First-principles data

| Compound | Space group | Theory | Remark | Result |
|---|---|---|---|---|
| ordered Cs0.5Rb0.5InBr4 | I-4, #82 | r2SCAN+rVV10 | - | electron mass m* in the basal (ab) plane 0.52 m_e; m_e*[001] 0.61 m_e |
| KCoTaS3 | P2_1/m, #11 | DFT (r2SCAN) | - | Bader volume averaged over K sites 20.4 Å3; Bader volume averaged over Co sites 11.5 Å3; Bader volume averaged over Ta sites 12.4 Å3; Bader volume averaged over S sites 25.7 Å3 |
| CaRh2Ga3 | P6/mmm, #191 | DFT (r2SCAN) | - | Rh 4d electron count per atom (filled states) 8.5; DOS-weighted average of E − E_F over occupied Rh 4d states -2.68 eV; Ga 4s electron count per atom (filled states) 1.1; DOS-weighted average of E − E_F over occupied Ga 4s states -7.27 eV; Ga 4p electron count per atom (filled states) 2.3; DOS-weighted average of E − E_F over occupied Ga 4p states -3.58 eV |
| SrCaAu4Sn2 | R-3m | DFT (r2SCAN) | - | d_NN(Ca–Au) 2.90 Å; d_NN(Au–Sn) 2.95 Å; d_NN(Sr–Au) 3.22 Å |
| Cs3SbS4·H2O | P21/c | r2SCAN+rVV10 | - | mean Bader charge on cesium atoms 0.83 e; mean Bader charge on antimony atoms 1.65 e; mean Bader charge on oxygen atoms -1.27 e; mean Bader charge on hydrogen atoms 0.58 e; mean Bader charge on sulfur atoms -1.01 e |
| ordered FeRh2In0.5Al0.5 | P4/mmm, #123 | DFT (r2SCAN) | - | (ρλ)_max (worst transport axis) 19.0 ×10⁻¹⁶ Ω m²; degree of spin polarization of the current 76 % |
| CsLiCrO4 | P2_1/c, #14 | DFT (r2SCAN) | - | atomic volume 17.5 A^3/atom |
| V6PtGa5 | Immm, #71 | DFT (r2SCAN) | - | shear modulus 57.7 GPa; elastic modulus 152 GPa; Poisson's ratio 0.31; calculated density 8.22 g cm⁻³; bulk modulus under hydrostatic loading 134 GPa; A^U 8.6 |
| BaAgAu | P-6m2, #187 | DFT (r2SCAN) | metallic, and in good metals electrons carry most of the heat | B/G 2.50; longitudinal sound velocity 2.84 km s⁻¹; transverse elastic wave velocity v_t 1.45 km s⁻¹; mean sound velocity v_m 1.62 km s⁻¹; Debye temperature θ_D 157 K; minimum lattice thermal conductivity 0.34 W m⁻¹ K⁻¹ |
| Pt6Ga8Al | R-3, #148 | DFT (r2SCAN) | - | Pt 5d contribution to N(E_F) in states per eV per Pt atom 0.13; Ga 4s contribution to N(E_F) in states per eV per Ga atom 0.10; Ga 4p contribution to N(E_F) in states per eV per Ga atom 0.13; Al 3p contribution to N(E_F) in states per eV per Al atom 0.16 |
| Y3FeO6 | Cmc2_1, #36 | r2SCAN+U | - | bulk elastic modulus 148 GPa |
| Rb6CaBr8 | R-3, #148 | r2SCAN+rVV10 | - | Rb 4p electron count per atom (filled states) 6.0; normalized first moment of the occupied Rb 4p projected density of states about the VBM -9.06 eV; Br 4p electron count per atom (filled states) 5.8; normalized first moment of the occupied Br 4p projected density of states about the VBM -0.76 eV |